Simulation summary

InAl4SbAs4 in Imm2, orthorhombic, +1.5% (001) biaxial strain; DFT-r2SCAN; length of lattice vector a 4.207 Å; b 4.207 Å; lattice constant c 28.86 Å; mass per unit volume 4.188 g/cc; mean NN distance 2.524 Å; shortest center-to-vertex distance in the As coordination polyhedron 2.488 Å
RbKO2 in C2/c, monoclinic, +0.75% axial strain in the [001] direction; DFT-HSE06; length of lattice vector a 6.921 Å; b 7.173 Å; lattice constant c 6.739 Å; mass per unit volume 3.115 g/cc; mean NN distance 2.108 Å; shortest center-to-vertex distance in the K coordination polyhedron 2.690 Å
GaAl2BN4 in I-4, tetragonal, external pressure of 6 GPa; DFT-r2SCAN; length of lattice vector a 4.197 Å; lattice constant c 8.317 Å; mass per unit volume 4.319 g/cc; mean NN distance 1.716 Å; shortest center-to-vertex distance in the N coordination polyhedron 1.613 Å; longest center-to-vertex distance in the N coordination polyhedron 1.613 Å
InAl4P4Sb in R3m, rhombohedral, -3% axial strain in the [11-20] direction; DFT-r2SCAN; length of lattice vector a 4.027 Å; lattice constant c 49.68 Å; mass per unit volume 3.413 g/cc; mean NN distance 2.398 Å; shortest center-to-vertex distance in the P coordination polyhedron 2.354 Å; longest center-to-vertex distance in the P coordination polyhedron 2.504 Å
PdSn in Pnma, orthorhombic; DFT-PBEsol; length of lattice vector a 6.124 Å; b 3.937 Å; lattice constant c 6.288 Å; mass per unit volume 9.864 g/cc; mean NN distance 2.658 Å [observed: a = 6.13 Å (oP8, on the paper's own axes)]
Mo3WO12 in P1, triclinic, +3% (001) biaxial strain; DFT-r2SCAN; length of lattice vector a 5.297 Å; b 5.434 Å; lattice constant c 7.488 Å; mass per unit volume 5.114 g/cc; mean NN distance 1.761 Å; shortest center-to-vertex distance in the W coordination polyhedron 1.773 Å
Sr4Sb2O in I4mm, tetragonal; DFT-r2SCAN; length of lattice vector a 4.974 Å; lattice constant c 17.37 Å; mass per unit volume 4.712 g/cc; mean NN distance 2.866 Å; shortest center-to-vertex distance in the Sr coordination polyhedron 2.491 Å; longest center-to-vertex distance in the Sr coordination polyhedron 3.905 Å
Al3GaP2As2 in Amm2, orthorhombic; DFT-r2SCAN; length of lattice vector a 3.942 Å; b 7.881 Å; lattice constant c 11.14 Å; mass per unit volume 3.478 g/cc; mean NN distance 2.399 Å; shortest center-to-vertex distance in the P coordination polyhedron 2.384 Å